Calculated properties

| formula | symmetry | system | method | remark | result |
|---|---|---|---|---|---|
| tetragonal MgTiNi | P4/nmm | - | DFT-LDA | doubtful: it includes the strain energy of another functional's geometry | energy of formation -0.3 eV per atom |
| rhombohedral CsErS₂ | R3̄m | (112̄0)-oriented surface, 4.0 Å film | GGA-PBEsol | - | net moment 0.8 μB per atom |